Calculations on TaAl3 (tantalum trialuminide) (I4/mmm) (D0₂₂, shear (001)/[010], all other stress components relaxed) with PBEsol (remark: the same calculation in r2SCAN missed its lab check; in r2SCAN an instability sets in before the peak) yield an ideal shear strength (first peak of the true stress) of 17.8 GPa.
With RPBE, we obtain for Y2O3 (Ia-3) (bixbyite-type structure, in shear on (011) along [100], other stresses relaxed) (remark: the same calculation in r2SCAN missed its lab check; earlier instabilities weren't tested) an ideal shear strength (first peak of the true stress) of 12.3 GPa.
Calculations on GaN (gallium mononitride) (F-43m) (under (111)[1-10] shear, all other stress components relaxed) with r2SCAN (remark: this method missed its lab check) yield an ideal shear strength (first peak of the true stress) of 18.2 GPa and a ratio of the ideal strength to the shear modulus of 0.222.
Calculations on NaCl (common salt) (Fm-3m) (under (111)[11-2] shear, all other stress components relaxed) with RPBE (remark: the same calculation in r2SCAN missed its lab check; in r2SCAN an instability sets in before the peak) yield an ideal shear strength (first peak of the true stress) of 2.96 GPa.
Calculations on HfN (hafnium(III) nitride) (Fm-3m) (under (110)[1-10] shear, all other stress components relaxed) with r2SCAN (remark: this method missed its lab check; in r2SCAN an instability sets in before the peak) yield an ideal shear strength (first peak of the true stress) of 27.3 GPa and a ratio of the ideal strength to the shear modulus of 0.103.
Calculations on InP (indium monophosphide) (P63mc) (B4 structure, fully relaxed (pure) shear in the (0001)[1-100] system) with PBEsol (remark: the same calculation in r2SCAN missed its lab check) yield an ideal shear strength (first peak of the true stress) of 4.95 GPa.
With r2SCAN, we obtain for MoSi2 (moly disilicide) (P6222) (C40 structure, (0001)[01-10] shear, all other stress components relaxed) (remark: this method missed its lab check; treated as a metal, though r2SCAN gives it a small gap) an ideal shear strength (first peak of the true stress) of 27.4 GPa and a ratio of the ideal strength to the shear modulus of 0.175.
With PBEsol, we obtain for BAs (boron monoarsenide) (F-43m) (under (111)[1-10] shear, all other stress components relaxed) (remark: the same calculation in r2SCAN missed its lab check) an ideal shear strength (first peak of the true stress) of 20.1 GPa.
With PBEsol, we obtain for In (I4/mmm) (body-centred tetragonal structure, in shear on (011) along [11-1], other stresses relaxed) (remark: the same calculation in r2SCAN missed its lab check; in r2SCAN the structure is unstable, or nearly so, even before it's strained; so low a stress is rough, and there may be a later peak; the structure may change to another form before the highest stress; the functionals may not fail in the same way; earlier instabilities weren't tested) an ideal shear strength (first peak of the true stress) of 0.63 GPa.
Calculations on NbP (I41md) (NbAs-type structure, in shear on (001) along [110], other stresses relaxed) with PBEsol (remark: the same calculation in r2SCAN missed its lab check) yield an ideal shear strength (first peak of the true stress) of 17.1 GPa.
Calculations on Os (osmium) (P63/mmc) (under (0001)[1-100] shear, all other stress components relaxed) with r2SCAN (remark: this method missed its lab check) yield an ideal shear strength (first peak of the true stress) of 24.9 GPa and a ratio of the ideal strength to the shear modulus of 0.090.